Compound & Space group & Functional & Result \\
\hline
monoclinic MoAmBa$_2$O$_6$ & C2/m & r2SCAN+U & η$_Q$(Mo) 0.53 \\
monoclinic OsCuPbO$_5$ & C2/c & r2SCAN+U & η$_Q$(Pb) 0.17 \\
orthorhombic AlPtScSi & Cmc2$_1$ & r2SCAN & η$_Q$(Si) 0.32 \\
tetragonal Ti$_2$Na$_2$Sb$_2$O & I4/mmm & r2SCAN & η$_Q$(Sb) 0.53 \\
triclinic IrAgO$_4$ & P-1 & r2SCAN & η$_Q$(Ag) 0.66; principal EFG component V$_{zz}$ at the Ir site 5.68 ×10²¹ V/m²; η$_Q$(Ir) 0.65; magnitude of the Ir quadrupole coupling constant 112 MHz; highest nuclear quadrupole resonance frequency of iridium 59.9 MHz \\
monoclinic Pt$_8$Pd$_2$Ru & C2/m & r2SCAN & η$_Q$(Ru) 0.15; principal EFG component V$_{zz}$ at the Pd site -0.70 ×10²¹ V/m² \\
hexagonal Au$_2$ScCaSi$_2$ & P-6m2 & r2SCAN & η$_Q$(Au) 0.00; magnitude of the Au quadrupole coupling constant 410 MHz; highest nuclear quadrupole resonance frequency of gold 205 MHz \\
monoclinic Pt$_8$NiCo$_2$ & C2/m & r2SCAN & η$_Q$(Co) 0.03 \\
tetragonal PtYCa$_2$Ba & P4/mmm & r2SCAN & η$_Q$(Ca) 0.09 \\
Ag2ZnAuF6 & P-1 & r2SCAN & η$_Q$(Ag) 0.13 \\
LiHgZn$_2$F$_8$ & Cmmm & r2SCAN & η$_Q$(Li) 0.35; principal EFG component V$_{zz}$ at the Hg site 15.7 ×10²¹ V/m²; η$_Q$(Hg) 0.95 \\
Mg2Ir5ZnB2 & P4/mbm & r2SCAN & η$_Q$(Mg) 0.16 \\
orthorhombic Au$_6$Sr$_2$SiAs & Pmmn & r2SCAN & η$_Q$(Si) 0.00 \\
tetragonal ZnSrBa$_2$ & P4/mmm & r2SCAN & η$_Q$(Ba) 0.00; η$_Q$(Sr) 0.00; η$_Q$(Zn) 0.00 \\
Cu2FeSnS4 & P-42m & r2SCAN & η$_Q$(Cu) 0.17 \\
tetragonal ZnLaSr$_2$ & P4mm & r2SCAN & η$_Q$(La) 0.00; η$_Q$(Zn) 0.00 \\
tetragonal Pt$_9$CoMg$_2$ & P4/mmm & r2SCAN & η$_Q$(Mg) 0.00; magnitude of the Mg quadrupole coupling constant 0.200 MHz; highest nuclear quadrupole resonance frequency of magnesium 0.060 MHz \\
orthorhombic Pt$_6$Rh$_5$Mo & Immm & r2SCAN & η$_Q$(Mo) 0.01 \\
orthorhombic GaZn$_3$Y$_3$ & Imm2 & r2SCAN & η$_Q$(Ga) 0.15 \\
Sn3Te2Se & Immm & r2SCAN+rVV10 & η$_Q$(Se) 0.34 \\
LiLaGe & P-62m & r2SCAN & η$_Q$(Li) 0.30; magnitude of the Li quadrupole coupling constant 0.049 MHz; highest nuclear quadrupole resonance frequency of lithium 0.025 MHz \\
tetragonal Ga$_3$Pt$_4$Ba$_2$Ge & P-4m2 & r2SCAN & η$_Q$(Ba) 0.12 \\
Mg2IrGe2 & P4/mbm & r2SCAN & η$_Q$(Mg) 0.31; principal EFG component V$_{zz}$ at the Ir site 29.6 ×10²¹ V/m²; η$_Q$(Ir) 0.00 \\
triclinic Au$_2$Pd$_5$Ni$_2$ & P-1 & r2SCAN & η$_Q$(Ni) 0.72; principal EFG component V$_{zz}$ at the Au site 4.21 ×10²¹ V/m²; η$_Q$(Au) 0.76 \\